| Compound | Symmetry | System | Theory | Remark | Result |
|---|---|---|---|---|---|
| Nb2CN | P-3m1, #164 | - | PBEsol | - | DOS within ~0.4 eV of EF 0.401 states/eV per atom |
| AgCu2Sn | P21/m | Fe substituting for Cu (next to 2 Ag, 6 Cu and 4 Sn), 25% Fe | LDA | - | DOS within ~0.4 eV of EF 0.573 states/eV per atom; spin polarization ratio near the Fermi energy -43.16 %; cell spin magnetic moment 2.073 μ_B; highest spin moment of any atom 1.971 μ_B |
| Sn4S5Te3 | Cm | neutral Te-on-Sn antisite (site 1 of 3), 24-atom cell | PBE | - | DOS within ~0.4 eV of EF 0.198 states/eV per atom |
| WMoAl10 | P312 | - | SCAN | - | DOS within ~0.4 eV of EF 0.193 states/eV per atom |
| Co2NiSi6 | P-3m1, #164 | substitutional Fe impurity at the Co site, 25% Fe-doped | PBE | - | DOS within ~0.4 eV of EF 0.309 states/eV per atom |
| NbSnS4 | P-3m1, #164 | - | PBEsol | - | DOS within ~0.4 eV of EF 0.307 states/eV per atom |
| Al12AgAu3 | Im-3m, #229 | - | PBE | - | DOS within ~0.4 eV of EF 0.413 states/eV per atom; mixing enthalpy with respect to Pm-3m Al3Ag and Pm-3m Al3Au 0.834 meV per atom |
| body-centered cubic vanadium metal | - | - | revPBE | - | DOS within ~0.4 eV of EF 1.631 states/eV per atom |
| WMo2 | C2/m, #12 | substitutional Pb impurity at the Mo site (next to 4 Mo and 4 W), 25% Pb-doped | PBE+rVV10L | - | DOS within ~0.4 eV of EF 0.629 states/eV per atom |
| W2Zr2S6TeSe | - | sheet | r2SCAN | - | DOS within ~0.4 eV of EF 0.455 states/eV per atom |
| Hf2TaNbN4 | P3m1, #156 | substitutional Sb impurity at the Ta site, 1 of 4 replaced | PBE | - | DOS within ~0.4 eV of EF 0.260 states/eV per atom |
| Fe2Ni3 | R-3m, #166 | substitutional Mn impurity at the Ni site (next to 12 Ni), 8.33% Mn-doped | PBE | - | DOS within ~0.4 eV of EF 1.130 states/eV per atom; spin polarization ratio near the Fermi energy -41.99 %; cell spin magnetic moment 30.28 μ_B; highest spin moment of any atom 3.223 μ_B |
| delafossite PdCoO2 | - | substitutional Cu impurity at the Pd site, 25% Cu-doped | PBEsol | - | DOS within ~0.4 eV of EF 0.348 states/eV per atom |
| Be2Cr | P6_3/mmc, #194 | neutral Be-on-Cr antisite, periodic cell with 36 atoms | vdW-DF-cx | doubtful | DOS within ~0.4 eV of EF 0.400 states/eV per atom |
| ThTiB4 | Cmmm, #65 | substitutional Lu impurity at the Th site, 1 of 4 replaced | r2SCAN | - | DOS within ~0.4 eV of EF 0.330 states/eV per atom |
| InAl3C3 | P-6m2, #187 | - | SCAN | - | DOS within ~0.4 eV of EF 0.213 states/eV per atom |
| WTiIr2O8 | Immm, #71 | neutral H at an interstitial site, periodic cell with 24 atoms | PBEsol | - | DOS within ~0.4 eV of EF 0.286 states/eV per atom |
| Fe2CoPd | P4/mmm, #123 | substitutional Cu impurity at the Co site, 12.5% Cu-doped | r2SCAN | - | DOS within ~0.4 eV of EF 0.574 states/eV per atom; spin polarization ratio near the Fermi energy -55.89 %; cell spin magnetic moment 63.83 μ_B; highest spin moment of any atom 3.157 μ_B |
| TiW3Te6S2 | - | sheet | PBEsol | - | DOS within ~0.4 eV of EF 0.477 states/eV per atom; E_mix (reference: W2Te3S and Ti2Te3S sheets of the same type) 31.01 meV per atom |
| Zr8C7N | Fm-3m, #225 | - | PBE | - | DOS within ~0.4 eV of EF 0.172 states/eV per atom; mixing enthalpy with respect to Fm-3m ZrN and Fm-3m ZrC -24.96 meV per atom |
| Hf2Al | I4/mcm, #140 | - | PBE | - | DOS within ~0.4 eV of EF 0.990 states/eV per atom |
| WIr2 | Fd-3m, #227 | - | PBEsol | - | DOS within ~0.4 eV of EF 1.137 states/eV per atom |
| TaW3Si8 | Fmmm, #69 | - | r2SCAN | - | DOS within ~0.4 eV of EF 0.215 states/eV per atom |
| Ge4Si3C | R3m, #160 | substitutional Al impurity at the Si site (site 1 of 3), 1 of 12 replaced | vdW-DF-cx | - | DOS within ~0.4 eV of EF 0.114 states/eV per atom |
| NbWSe4 | P-6m2 | neutral Se interstitial, 54-atom cell | GFN1-xTB (tight binding) | - | DOS within ~0.4 eV of EF 0.468 states/eV per atom |
| TiTaAl6 | P4/mmm, #123 | neutral Al monovacancy (next to 8 Al and 4 Ta), periodic cell with 32 atoms | LDA | - | DOS within ~0.4 eV of EF 0.442 states/eV per atom |
| L12 Ni3Fe | Pm-3m, #221 | neutral B at an interstitial site, periodic cell with 32 atoms | PBE | - | DOS within ~0.4 eV of EF 0.881 states/eV per atom; spin polarization ratio near the Fermi energy -58.84 %; highest spin moment of any atom 2.943 μ_B |
| aurostibite (gold diantimonide) | - | substitutional Si impurity at the Sb site, 1 of 16 replaced | PBEsol+D3(BJ) | - | DOS within ~0.4 eV of EF 0.403 states/eV per atom |
| TiTaSi4 | P2/c, #13 | substitutional Zr impurity at the Ti site, 25% Zr-doped | PBE | - | DOS within ~0.4 eV of EF 0.274 states/eV per atom |
| PtSe2 | - | Sb substituting for Se in a sheet, 12.5% Sb | LDA | - | DOS within ~0.4 eV of EF 0.381 states/eV per atom |
| Ta4NbC5 | R-3m, #166 | - | LAK | - | DOS within ~0.4 eV of EF 0.302 states/eV per atom |
| NbMoCo4 | F-43m | - | PW91 | - | DOS within ~0.4 eV of EF 1.668 states/eV per atom |